{"formula": "Zr2VAl3", "sg": "R-3m", "case": "spins ferromagnetic", "xc": "hybrid DFT (HSE06)", "density of states within about 0.4 eV of the Fermi level [states/eV per atom]": 0.477, "spin polarisation near the Fermi level [%]": 3.92, "largest spin moment on one atom [μB]": 1.867}
{"formula": "Ti3ZrBi2P2", "sg": "P3m1, #156", "case": "ordering with P3m1 symmetry, 27% of pairs unlike", "xc": "r²SCAN+SOC", "density of states within about 0.4 eV of the Fermi level [states/eV per atom]": 0.494}